| Crystal | Symmetry | System | Theory | Remark | AIMD mean atomic diffusivity in the liquid at the calculated Tm [10⁻⁵ cm²/s] |
|---|---|---|---|---|---|
| CaBi2 | Cmcm, no. 63 | - | ab initio molecular dynamics (r2SCAN+rVV10, at a learned potential's melting point) | with its light atoms made heavier | 1.0 |
| SmAuAl3 | I4mm, no. 107 | temperature: melting, phases: both | ab initio molecular dynamics (r2SCAN, at a learned potential's melting point) | with its light atoms made heavier | 2.5 |